DFT results

According to DFT-PBE, the (010) surface of TaNbO5 [Cm] (7.7 Å film) has a surface energy of 0.60 J/m². According to WC, ordered AlP0.5As0.5(11-20) surface [R3m] (film thickness 9.9 Å) (remark: doubtful: it includes the strain energy of another functional's geometry) has a surface energy of 0.88 J/m². According to MACE-MPA-0 (machine-learned potential), the (110) facet of Co2PdNi2 intermetallic [I4mm] (film thickness 3.5 Å) has a surface energy of 1.95 J/m². At the r²SCAN+rVV10 level, niobium phosphide(110) surface [I4_1md] (film thickness 8.2 Å) (remark: doubtful: it includes the strain energy of another functional's geometry) shows a surface energy of 2.49 J/m². At the PET-MAD-S 1.6 (machine-learned potential) level, ordered InBr0.5I0.5(010) surface [Amm2] (film thickness 7.0 Å) shows a surface energy of 0.21 J/m². According to MACE-MPA-0 (machine-learned potential), the (100) facet of FePtPd2Ni2 intermetallic [C2] (film thickness 8.7 Å) has a surface energy of 1.54 J/m². According to PBE+D4, InGa2AsSb2(11-20) surface [P3m1] (film thickness 8.6 Å) (remark: doubtful: it includes the strain energy of another functional's geometry) has a surface energy of 0.65 J/m². At the PET-MAD-S 1.6 (machine-learned potential) level, the (11-20) surface of Ga2NAs [R3m] (5.4 Å film) shows a surface energy of 0.50 J/m².